First-principles data

Calculations on diffusion of the pair of substitutional Cl and a vacancy on Si sites along the (131) twin boundary in C54 TiSi2 (a shortest, c longest) with r²SCAN (remark: not checked against measurements) yield a segregation energy from the same defect in bulk TiSi2 (negative if bound) of -1.52 eV.
With PBEsol, we obtain for diffusion of the interstitial F along the coherent interface of C54 TiSi2(001) with O-terminated α-quartz SiO2(0001) (coincidence cell of 1:1 surface cells, in-plane misorientation 0.1°, SiO2 slab strained by -2.9% and -3.4%, a axis shortest and c axis longest) (remark: the same calculation in r2SCAN missed its lab check; an idealized interface; some host atoms leave their sites in the lowest form) a segregation energy from the same defect in bulk TiSi2 (negative if bound) of -3.73 eV.